DFT results

r2SCAN+D4 predicts that NaLi2AgI4 (I-42m) (-4.5% uniaxial strain along [110], other dimensions held) has an E_strain of 5.382 meV atom⁻¹ and an applied uniaxial stress (σ > 0 for tension) of -1.108 GPa.
GGA-PBEsol predicts that ordered AlP0.6As0.4 (Imm2) has a computed Eg^dir of 1.341 eV.